Computed values

| crystal | symmetry | theory | shear modulus [GPa] | Young's modulus [GPa] |
|---|---|---|---|---|
| WPd | Pmma | GGA-PBEsol | 119 | 313 |
| BaMoF6 | P-1, #2 | r²SCAN | 25 | 63 |
| ZrPt | P63/mmc | r²SCAN | 40 | 111 |
| Ba4MgZnTe2O12 | R-3m, #166 | r2SCAN+rVV10 | 75 | 189 |
| LuYO2 | R-3m, #166 | r²SCAN | 57 | 146 |
| CaAlB3O7 | Cmme, #67 | r²SCAN | 130 | 319 |
| Cd6Si2As5Cl5 | C2, #5 | r2SCAN+rVV10 | 19 | 49 |
| KSnPS4 | P21, #4 | r²SCAN | 9 | 22 |
| filled skutterudite UFe4P12 | - | r²SCAN | 132 | 314 |
| Zn3MoO6 | P-421m, #113 | r2SCAN+rVV10 | 54 | 142 |
| GaCl2 | Pnna, #52 | r2SCAN+rVV10 | 7 | 19 |
| Li2HgSiO4 | I-42m, #121 | r²SCAN | 43 | 112 |
| Hf2O2SeS | P21, #4 | r²SCAN | 62 | 163 |
| Pa2CuAu3 | Fmmm, #69 | GGA-PBEsol | 67 | 176 |
| Ga7P7H3Cl3 | Pmn21, #31 | r2SCAN+rVV10 | 16 | 43 |
| YMg2SbN4 | P2/c | r2SCAN+rVV10 | 127 | 306 |
| Ni5Pt3 | P2/m | r²SCAN | 96 | 250 |
| CsSc2Hf5N8 | R-3m, #166 | r²SCAN | 120 | 297 |
| InSb2Se3S3 | Cm, #8 | r2SCAN+rVV10 | 15 | 40 |
| AgZn2BSe4 | I-42m, #121 | r²SCAN | 30 | 79 |
| K8PdI6 | Fm-3m | r2SCAN+rVV10 | 6 | 15 |
| CaRe8Ru47 | P-6m2, #187 | r²SCAN | 190 | 478 |
| CoPdPt2 | P4/mmm, #123 | r²SCAN | 91 | 240 |
| ZnAlSbTe | Pmn21, #31 | r2SCAN+rVV10 | 28 | 72 |
| Al2Se3 | Imm2, #44 | r²SCAN | 21 | 53 |
| GdHf16V(CN2)9N18 | P3m1, #156 | r²SCAN | 33 | 92 |
| Y2GaVO6 | P21/c, #14 | r²SCAN | 91 | 238 |
| NiMn3Ge4O16 | Immm | r2SCAN+U | 132 | 337 |
| CsRh2In2 | P4/nmm, #129 | r2SCAN+rVV10 | 17 | 40 |
| Ta4Ni7Al4 | P-43m, #215 | r²SCAN | 74 | 198 |
| PbTiTeO6 | P312, #149 | r²SCAN | 45 | 117 |
| Gd2MgNiO6 | P21/c | r²SCAN | 93 | 237 |